First-principles data

[DFT (PBEsol)] SrMnIrP2 (I-4m2), (100) surface, 5.9 Å film: vacuum work function = 3.8 eV
[DFT (PBEsol)] (100) BaGe3Rh surface (I4mm), film thickness 11.3 Å: vacuum work function = 3.6 eV